DFT results

According to r²SCAN, Zr3PdPt2InAl2 in Amm2, No. 38 has a real part of the dielectric constant at a wavelength of 633 nm of 6.9 and an imaginary relative permittivity (2nk) at 633 nm of 33.